Simulation summary

Zr₂Ga₂Al in Fdd2 by r2SCAN => mean ε2 over 800–2500 nm (interband only, no Drude term) 28
Sc2PtAu in Pmc21 by r2SCAN => mean ε2 over 800–2500 nm (interband only, no Drude term) 36
LaRhTl in P-62m by r2SCAN => mean ε2 over 800–2500 nm (interband only, no Drude term) 38
YRhSbO in P4/nmm by r2SCAN => mean ε2 over 800–2500 nm (interband only, no Drude term) 8.3
LaTiRh in P4/nmm by r2SCAN => mean ε2 over 800–2500 nm (interband only, no Drude term) 26
Sc3Hf2N4 in C2/m by r2SCAN => mean ε2 over 800–2500 nm (interband only, no Drude term) 23
CaAu₆In in Amm2 by r2SCAN => mean ε2 over 800–2500 nm (interband only, no Drude term) 51
Sc4Bi2O in I4/mmm by r2SCAN => mean ε2 over 800–2500 nm (interband only, no Drude term) 25
La₆CSe₃S₂ in C2/m by r2SCAN+rVV10 => mean ε2 over 800–2500 nm (interband only, no Drude term) 14
NiRhGe₂ in Pmc2₁ by r2SCAN => mean ε2 over 800–2500 nm (interband only, no Drude term) 22
Sc₄GaAsTe₂ in P2/m by r2SCAN => mean ε2 over 800–2500 nm (interband only, no Drude term) 19
Pd₆TeSe in Amm2 by r2SCAN => mean ε2 over 800–2500 nm (interband only, no Drude term) 37
BaRhBi in C2/m by r2SCAN+rVV10 => mean ε2 over 800–2500 nm (interband only, no Drude term) 21
MgTi₂In₃ in P4/mmm by r2SCAN => mean ε2 over 800–2500 nm (interband only, no Drude term) 39
La₂Pd₁₅Ag₂ in R-3m by r2SCAN => mean ε2 over 800–2500 nm (interband only, no Drude term) 42
HfPdAl₂ in Cmcm by r2SCAN => mean ε2 over 800–2500 nm (interband only, no Drude term) 25
Mg₅Rh₆In in Immm by r2SCAN => mean ε2 over 800–2500 nm (interband only, no Drude term) 15
ScFe₂RuC in P4/mmm by r2SCAN => mean ε2 over 800–2500 nm (interband only, no Drude term) 27
HfCuSn in P63mc by r2SCAN => mean ε2 over 800–2500 nm (interband only, no Drude term) 24
Y₄GaN₃ in P6₃/mmc by r2SCAN => mean ε2 over 800–2500 nm (interband only, no Drude term) 13
Zr₄Ni₂Al₅ in P2/m by r2SCAN => mean ε2 over 800–2500 nm (interband only, no Drude term) 38
Zr₄CoBi in P2₁/m by r2SCAN => mean ε2 over 800–2500 nm (interband only, no Drude term) 33
SrIrIn₂Ga₂ in Pmma by r2SCAN => mean ε2 over 800–2500 nm (interband only, no Drude term) 18
Ba₂Pt₆ZnAs in C2/m by r2SCAN => mean ε2 over 800–2500 nm (interband only, no Drude term) 22
TiCoNiPt in Pmmm by r2SCAN => mean ε2 over 800–2500 nm (interband only, no Drude term) 26
Zr₂SnSiTe₂ in P-4m2 by r2SCAN => mean ε2 over 800–2500 nm (interband only, no Drude term) 14
SrCaRh₂Ge₂ in P4mm by r2SCAN => mean ε2 over 800–2500 nm (interband only, no Drude term) 19
CaIr₂GeSi in I4mm by r2SCAN => mean ε2 over 800–2500 nm (interband only, no Drude term) 16
Sc₂ZnAl₃ in Pmm2 by r2SCAN => mean ε2 over 800–2500 nm (interband only, no Drude term) 29
Ta₄InGeC₂ in P-6m2 by r2SCAN => mean ε2 over 800–2500 nm (interband only, no Drude term) 37
ScHfSnC in P-3m1 by r2SCAN => mean ε2 over 800–2500 nm (interband only, no Drude term) 21
Ti6CrIr5 in Cmmm by r2SCAN => mean ε2 over 800–2500 nm (interband only, no Drude term) 30